Simulation summary

HSE predicts that N(O) (site 2 of 6) in molybdenum tungsten oxide MoW2O8 (space group Amm2, #38) (12.5% N substitution) has a DOS near E_F (about ±0.4 eV) of 0.102 states/eV per atom.
GGA-PBEsol gives neutral Sr(Ca) in Sr-Ca-Ir-Pd compound Sr2Ca6IrPd (space group Fm-3m, #225) (40-atom supercell) a DOS near E_F (about ±0.4 eV) of 0.723 states/eV per atom.
r²SCAN predicts that a vanadium atom occupying a Mo lattice site in W-Mo compound W4Mo (space group I4/m, #87) (sublattice concentration 1/5) has a lattice parameter a of 7.064 Å, a c lattice constant of 3.159 Å, an average bond length at the dopant site (8 nearest neighbors) of 2.720 Å and a change in average atomic volume of -0.614 %.
HSE gives ScLuS3 (space group Pnma) a calculated band-gap energy of 2.69 eV.
GGA-PBEsol predicts that Sc2In3AlN6 (space group P31m) has an elastic stiffness coefficient c13 of 105.6 GPa, an elastic stiffness coefficient c33 of 206.1 GPa, an elastic stiffness coefficient c44 of 53.97 GPa, a median photon energy of the optical transitions of 5.597 eV and a Poisson's ratio (Voigt–Reuss–Hill average) of 0.336.
GGA-PBEsol gives a (101) film of CaY4Pt5 (about 10 Å thick ({510} on the underlying cubic axes), with Pd for the outermost Pt) an E_vac − E_F of 3.65 eV.
r²SCAN+SOC gives neutral Ta(Y) (site 2 of 2) in Y-Ta-Pt compound Y3TaPt12 (space group P4/mmm, #123) (32-atom host supercell, chemical potentials taken from the elemental phases) (remark: doubtful: it includes the strain energy of another functional's geometry) a formation energy of 1.25 eV.
r²SCAN predicts that Ba3Br4Mg2S4Sr (space group Amm2, #38) (remark: doubtful) has a hole conductivity effective mass (directional harmonic mean) of 0.804 m_0.
r²SCAN gives the (10-11) facet of Nb-W-Mo compound Nb3W2Mo2 (space group R-3m, #166) (film thickness 3.8 Å) a DOS near E_F (about ±0.2 eV) of 1.145 states/eV per atom.
r²SCAN predicts that neutral V(Cs) in cesium copper sulfide CsCuS (space group Cmcm, #63) (36-atom supercell) has a calculated maximum bandgap in the neighbourhood of the Fermi energy of 1.867 eV and a calculated highest occupied to lowest unoccupied eigenvalue gap of 0.000 eV.
PET-OMat-S (machine-learned potential) predicts that Cd substituting for In in Ag4InBi (space group F-43m) (1 in 4) has a substitution energy E_sub of 0.05 eV.
rVV10 predicts that Bi2Se2ClI (space group P3m1) has a calculated maximum bandgap in the neighbourhood of the Fermi energy of 0.966 eV and a calculated highest occupied to lowest unoccupied eigenvalue gap of 0.966 eV.
rVV10 predicts that neutral V(Te) (site 7 of 9) in BiIn2Sb3Te9 (space group P1, #1) (30-atom supercell) has an average outward displacement of the defect's nearest neighbors of 0.208 Å and a maximum host-atom displacement of 0.251 Å.
GGA-PBEsol gives O(N) in zirconium tantalum nitride ZrTa2N (space group P4/nmm, #129) (sublattice concentration 1/8) a substitution energy E_sub of -1.19 eV.
GGA-PBEsol predicts that Hg(Bi) in eulytite (Bi4O12Si3) (sublattice concentration 1/8) (remark: doubtful) has a total spin magnetic moment of the cell of 0.082 μ_B and a highest spin magnetic moment among all atomic sites of 0.005 μ_B.
GGA-PBEsol gives OSiSr3 (space group Pnma, #62) (remark: doubtful: the gap is so narrow that the bands may be inverted) a hole conductivity effective mass (directional harmonic mean) of 0.149 m_0.
BEEF-vdW gives RhPt2ZnO6 (space group Cmmm) (remark: doubtful: the k-mesh, or the interpolation on it, may be too coarse) a highest spin magnetic moment among all atomic sites of 0.340 μ_B.
r²SCAN+D3(BJ) predicts that Na substituting for Ca (next to 12 Al and 4 Ca) in Ca3YAl8 (space group P3m1) (1 in 9) has a substitution energy E_sub of 1.01 eV.
PET-OMAD-S (machine-learned potential) gives In(Zn) (next to 4 Hf, 4 Y and 3 Zn) in Y-Hf-Zn compound Y2Hf3Zn2 (space group R3m, #160) (sublattice concentration 1/8) a substitution energy E_sub of -0.06 eV.
N12 predicts that a sheet of calcium tin sulfide CaSn2S5 (space group Pmmn, #59) (2L) has a conduction band minimum below the vacuum level of 4.81 eV.
PET-MAD-S 1.6 (machine-learned potential) gives the (11-20) facet of Au-Ag-Zn compound Au2AgZn (space group R-3m, #166) (film thickness 13.1 Å) a γ_surf of 1.00 J/m².
PBEsol+DMFT predicts that NiAl2O4 (space group Imma) has a largest long-lived d-shell local moment in the paramagnetic state of 1.861 μ_B and a largest instantaneous d-shell moment m_inst of 1.897 μ_B.
vdW-DF-cx gives the Al4AsGaSb4(11-20) surface (space group R3m, #160) (film thickness 4.3 Å) (remark: doubtful: it includes the strain energy of another functional's geometry) a γ_surf of 0.60 J/m².
TM predicts that a neutral Zn-on-In antisite in Au2Zn2In (space group I4/mmm) (25-atom cell, from the pure elements) (remark: doubtful: it includes the strain energy of another functional's geometry) has a formation energy of 0.59 eV.
r²SCAN predicts that the potassium iridium bromide K2IrBr6 (space group C2/m, #12) has a DOS near E_F (about ±0.4 eV) of 0.537 states/eV per atom, a spin polarisation of the electronic states near the Fermi level of -47.97 % and a highest spin magnetic moment among all atomic sites of 0.560 μ_B.
GGA-PBEsol gives the (11-20) facet of yttrium scandium gold germanide YScAu2Ge2 (space group P3m1, #156) (film thickness 8.7 Å) a DOS near E_F (about ±0.2 eV) of 0.436 states/eV per atom.
In experiments on undoped AgInO2 (α, delafossite, R-3m), the band gap is 1.9 eV. r²SCAN+D3(BJ) gives Sc(In) in delafossite AgInO2 (space group R-3m, #166) (sublattice concentration 1/7) a calculated maximum bandgap in the neighbourhood of the Fermi energy of 1.084 eV and a calculated highest occupied to lowest unoccupied eigenvalue gap of 1.084 eV.
r²SCAN gives Li substituting for Cu in Ni2CuZn5 (space group I4/mmm) (1 in 4) a substitution energy E_sub of -0.14 eV.
HSE predicts that a (110) film of V-Ni compound VNi5 (~9 Å thick ({311} of the parent cubic lattice), outermost Ni replaced by Cu) has an E_vac − E_F of 4.45 eV.
HISS predicts that the (100) facet of cesium gold manganese bromide Cs2AuMnBr6 (space group I4/mmm, #139) (film thickness 15.4 Å) (remark: doubtful: it includes the strain energy of another functional's geometry) has a γ_surf of 0.09 J/m².
GGA-PBEsol gives a neutral H interstitial in SrAg2Zn (space group R3m) (32-atom cell, from the pure elements) a formation energy of -0.26 eV.
HSE gives Ir(Ge) in α-cristobalite GeO2 (space group P41212, #92) (sublattice concentration 1/8) (remark: doubtful: it includes the strain energy of another functional's geometry) a substitution energy E_sub of 5.49 eV.